We ran r2SCAN+U+V on CuCdF₄ (I4/mcm, tetragonal) (element: Cu) and found that its average linear-response Hubbard U (r2SCAN) is 6.61 eV and its metal–ligand ⟨V⟩ (LR, r2SCAN) is 1.55 eV.

When triplite-type Co₂(PO₄)F (element: Co) is calculated with r2SCAN+U+V, the average linear-response Hubbard U (r2SCAN) is 6.99 eV and the metal–ligand ⟨V⟩ (LR, r2SCAN) is 1.05 eV.

When LiCoAsO4 (Pnma) (element: Co) is calculated with r2SCAN+U+V, the average linear-response Hubbard U (r2SCAN) is 7.22 eV and the metal–ligand ⟨V⟩ (LR, r2SCAN) is 0.91 eV.